compound  case  functional  remark  initial-state O 1s binding-energy shift (relative to its element's mean in the defect-free film) [eV]  initial-state O 1s binding-energy shift (relative to the same atom without the defect) [eV]
In-Ga-Zn oxide (amorphous, 1:4:1 metal atomic ratio)  O atom (bonded to 3 Ga and 1 Zn; 3.03 Å from the defect) at interstitial H (charge -1; as H on metal; nearest metals In at 1.8 Å, In at 3.0 Å, Ga at 3.1 Å, Ga at 3.2 Å and Ga at 3.2 Å)  r²SCAN  not checked against measurements; a learned potential made the glass; usually not the lowest form at this charge; includes a lasting rearrangement of the glass; without the cell's charged background, about 0.2 eV higher per unit of positive charge; with the core hole its sign may differ  -0.06  0.05